Simulation summary

Compound & Symmetry & System & Functional & Remark & Result \\
\hline
OH-terminated α-cristobalite SiO2(101) with 4.9 OH nm⁻² as single silanols & - & reaction Sn-O-H* + GaMe3 → Sn-O-GaMe2* + CH4 (next cycle's ligand exchange; following O-H* + SnCl4 → O-SnCl3* + HCl and then O-SnCl3* + H2O → O-SnCl2(OH)* + HCl and then O-SnCl2(OH)* + H2O → O-SnCl(OH)2* + HCl and then O-SnCl(OH)2* + H2O → O-Sn(OH)3* + HCl; the grafted Sn is bonded to one O and one OH of the surface), 1.63 nm² cell & transition-state theory on RPBE//r2SCAN+rVV10 & r2SCAN+rVV10 missed its lab check on barriers; the starting surface has a lower form & log10 of the rate of crossing the barrier in s⁻¹ (from the gas at 1 Torr, per free site, 100 °C) -6.8; log10 of the rate of crossing the barrier in s⁻¹ (from the gas at 1 Torr, per free site, 200 °C) -5.3; log10 of the rate of crossing the barrier in s⁻¹ (from the gas at 1 Torr, per free site, 300 °C) -4.3; log10 of the rate of crossing the barrier in s⁻¹ (from the gas at 1 Torr, per free site, 400 °C) -3.5 \\
(101)-oriented tetragonal ZrO2 surface & No. 137 & tetragonal structure, 17.8 Å slab, cut between atomic planes 1.17 Å apart, with O outermost on both sides, reconstructed in a cell of 3.60 × 12.70 Å, for the Zr atom 1.01 Å below the outermost atom & r²SCAN & - & Bader charge 2.66 e; shortest Zr-O distance 1.992 Å \\
WS2/MoS2/WS2 trilayer with AbA BcB AbA stacking (bottom to top) & - & sites lettered from the bottom, anions in capitals, strained to a common lattice & optB86b-vdW & not checked against measurements; this method probably binds layers somewhat too strongly & interlayer binding energy (per interface) 25.19 meV/Å² \\
non-crystalline In–Ga–Zn oxide with [In]:[Ga]:[Zn] = 3:2:1 & - & In atom (with a share of the trapped electrons; neighbours O at 2.14, 2.17, 2.21 and 2.37 Å; nearest metal Ga at 2.63 Å; 2.1 Å from the defect) at an O vacancy holding one H (charge -1; as H on metal; the missing O was bonded to 2 In, 1 Ga and 1 Zn; nearest metals Ga at 1.6 Å, In at 2.1 Å, In at 2.2 Å, Zn at 2.9 Å and Zn at 3.0 Å) & r²SCAN & such values missed their lab check, which had only other elements; a learned potential made the glass; it may ionize in a larger cell; metals trap two of the electrons, and in HSE06 such forms are almost never as stable as charge +1 & quadrupole coupling C_Q of ¹¹⁵In -301 MHz; field-gradient asymmetry η 0.43 \\
orthorhombic-phase (100) Hf0.5Zr0.5O2 on top of a-SiO2 & - & O atom (bonded to 1 Si at 1.64 Å, 1 Hf at 2.16 Å and 1 Zr at 2.21 Å; 3.0 Å from the defect's centre; 0.1 Å into the orthorhombic Hf0.5Zr0.5O2 from the interface) at an O vacancy with added H (charge +1; 0.8 Å into the orthorhombic Hf0.5Zr0.5O2 from the interface) in a stack & PBEsol ΔSCF on HSE06 geometries & atoms' shifts narrowly missed their lab check; one small model of the interface; the alloy is an ordered stand-in & core-level O 1s binding-energy shift (relative to the same atom without the defect) 0.32 eV; initial-state part of the O 1s shift (relative to the same atom without the defect) 0.38 eV; final-state (screening) part of the O 1s shift (relative to the same atom without the defect) -0.06 eV \\
•Ge≡Si3 dangling-bond center close to the SiO2/relaxed Si0.75Ge0.25(001) interface & - & 0.5 Å into the Si0.75Ge0.25 from interface 2, total charge 0, reaction: Ge• + HF → Ge-F + H & r2SCAN+rVV10 & one path at one site in one model; the released atom ends up bonded, not free; not checked against measurements & forward barrier 1.26 eV \\
HfO2 & Pca21 & Si on Hf's site next to Ti on Hf's site, charge -1, C1 symmetry, atom: the defect's Si, with 6 O as neighbours & r²SCAN & - & on-site force constant (stiffest axis, with all other atoms held) 27.4 eV/Å²; on-site force constant (middle axis, with all other atoms held) 17.6 eV/Å²; on-site force constant (softest axis, with all other atoms held) 15.3 eV/Å² \\
N on O's site near the interface of amorphous HfO2 on amorphous InGaZn4O7 & - & 4.0 Å into the amorphous InGaZn4O7 from interface 2, at a site bonded to 1 Ga + 2 Zn & r²SCAN & one site in one model; a metastable level in HSE06; the glass itself may hold the carrier; not converged with the cell's size; the same calculation in HSE06 missed its lab check & transition level above valence band of amorphous InGaZn4O7 (+3/+2) 0.26 eV; transition level above valence band of amorphous InGaZn4O7 (+2/+1) 1.24 eV \\
gas-phase ligand-exchange reaction SiHCl3 + SnCl4 → SiCl4 + SnHCl3 & - & - & PBE0-D3(BJ)//ωB97X-D3(BJ) & not checked against measurements & reaction enthalpy at 298 K -18.5 kJ/mol \\
IrO2 & P42/mnm & N trapped at a vacancy of O & r²SCAN & not checked against measurements & log10 of the vacancies per host atom needed to trap half of the N (100 °C) -77.1; log10 of the vacancies per host atom needed to trap half of the N (400 °C) -42.7; log10 of the vacancies per host atom needed to trap half of the N (800 °C) -26.8 \\
non-crystalline In–Ga–Zn oxide with [In]:[Ga]:[Zn] = 1:3:2 & - & Zn atom (bonded to 4 O at 1.93 to 2.01 Å), defect-free, quenched sample 6 & HSE06 on r2SCAN geometries & such values missed their lab check; a learned potential made the glass & quadrupole coupling C_Q of ⁶⁷Zn 13.4 MHz \\
thermal ALD of Ir on Ir(111) from IrH(CO)4, then HI, then H2 & - & doses: 10 Pa for 2 s then 100 Pa for 10 s then 100 Pa for 10 s, with 5 s purges & a mean-field microkinetic model on rev-vdW-DF2 (worse than guessing on published processes) & this model missed its lab check; the model has no sink for the precursor's carbon, so any that stays limits growth; by-products leave only because the model's crowding weakens their binding; unlimited, CVD-like growth from an endless supply of gas & net Ir growth per cycle (100 °C) 4.7 atoms/nm² \\
first intermediate in the aqueous cleavage of the Si-Si bond of SiH(OSiH3)2-SiH3 (a cluster model of silicon's native oxide) by NH2O⁻ & - & 3 further explicit waters, etchant at 1 mol/L, associative path; at this point: adduct & ωB97M-V/SMD//B3LYP-D4 & - & Si-Si Wiberg bond order (bond to the leaving group) 0.89; intrinsic atomic orbital charge on the central Si 1.21 e; intrinsic atomic orbital charge on the leaving Si 0.29 e \\
W dissolved interstitially in low-k organosilicate glass (SiCOH) with two CH3 groups for every three Si & - & charge +1, mean over cells & r2SCAN+rVV10 on r2SCAN geometries & not checked against measurements; the glass is a bond-switching model; a saddle is unconfirmed; a lower path may be missing & barrier to migrate 10 Å from its lowest site 3.23 eV \\
first intermediate in the aqueous cleavage of the Si-Si bond of SiH(OSiH3)(SiH3)-SiH3 (a cluster model of silicon's native oxide) by water (helped by H3PO4) & - & 3 further explicit waters, etchant at 1 mol/L, associative path; at this point: adduct & ωB97M-V/SMD//B3LYP-D4 & - & Si-Si Wiberg bond order (bond to the leaving group) 0.80; intrinsic atomic orbital charge on the central Si 0.83 e; intrinsic atomic orbital charge on the leaving Si 0.17 e \\
zinc-blende Si0.5Ge0.5 & No. 216 & B(Ge)-V(Si), an ordered alloy, charge +1, C3v symmetry, local vibrational mode: the 2nd highest of 4, mostly of atoms other than the defect's B, degenerate, in a phonon gap & r²SCAN & - & share of the mode's kinetic energy (on a Si 2.04 Å from the defect's B, the highest in share of 3 such) 0.30; share of the mode's kinetic energy (on a Si 2.04 Å from the defect's B, the 2nd highest in share of 3 such) 0.17; share of the mode's kinetic energy (on a Si 2.04 Å from the defect's B, the 3rd highest in share of 3 such) 0.04; share of the mode's kinetic energy (on a nearby Ge) 0.02 \\